First-principles data

When scandium replacing hafnium next to scandium replacing hafnium ($\mathrm{Sc_{Hf}}$–$\mathrm{Sc_{Hf}}$) in monoclinic hafnium(IV) oxide in P2$_1$/c, No. 14 is calculated with HSE06 (remark: the host may rearrange around Sc_Hf–Sc_Hf(+1); the host may rearrange around Sc_Hf(+1)), the pairing energy for $\mathrm{Sc_{Hf}}$[0] + $\mathrm{Sc_{Hf}}$[+1] -> ($\mathrm{Sc_{Hf}}$-$\mathrm{Sc_{Hf}}$)[+1] (positive means attraction) is 1.41 eV.
We ran HSE06 on Li on Zn's site next to a vacancy of In in InGaZnO4 in P2/m (an ordered alloy) (remark: Li_Zn–v_In(0) can rearrange into a lower defect; the host may rearrange around Li_Zn–v_In(0); Li_Zn–v_In can rearrange into a lower defect; the host may rearrange around v_In(0)) and found that its pairing energy for neutral defects (positive means attraction) is 0.92 eV.
We ran r²SCAN on scandium replacing aluminum next to lithium replacing aluminum ($\mathrm{Sc_{Al}}$–$\mathrm{Li_{Al}}$) in aluminium nitride and found that its pairing energy for $\mathrm{Li_{Al}}$[+1] + $\mathrm{Sc_{Al}}$[0] -> ($\mathrm{Li_{Al}}$-$\mathrm{Sc_{Al}}$)[+1] (positive means attraction) is 0.04 eV, its pairing energy for $\mathrm{Li_{Al}}$[0] + $\mathrm{Sc_{Al}}$[0] -> ($\mathrm{Li_{Al}}$-$\mathrm{Sc_{Al}}$)[0] (positive means attraction) is 0.13 eV, its pairing energy for $\mathrm{Li_{Al}}$[-1] + $\mathrm{Sc_{Al}}$[0] -> ($\mathrm{Li_{Al}}$-$\mathrm{Sc_{Al}}$)[-1] (positive means attraction) is 0.09 eV and its pairing energy for $\mathrm{Li_{Al}}$[-2] + $\mathrm{Sc_{Al}}$[0] -> ($\mathrm{Li_{Al}}$-$\mathrm{Sc_{Al}}$)[-2] (positive means attraction) is 0.13 eV.
We ran PBE0 on Be on Ga's site next to Ca on Ga's site in β-Ga2O3 in C2/m and found that its pairing energy for $\mathrm{Be_{Ga}}$[0] + $\mathrm{Ca_{Ga}}$[0] -> ($\mathrm{Be_{Ga}}$-$\mathrm{Ca_{Ga}}$)[0] (positive means attraction) is 1.19 eV, its pairing energy for $\mathrm{Be_{Ga}}$[0] + $\mathrm{Ca_{Ga}}$[-1] -> ($\mathrm{Be_{Ga}}$-$\mathrm{Ca_{Ga}}$)[-1] (positive means attraction) is 0.40 eV and its pairing energy for $\mathrm{Be_{Ga}}$[-1] + $\mathrm{Ca_{Ga}}$[-1] -> ($\mathrm{Be_{Ga}}$-$\mathrm{Ca_{Ga}}$)[-2] (positive means attraction) is -0.24 eV.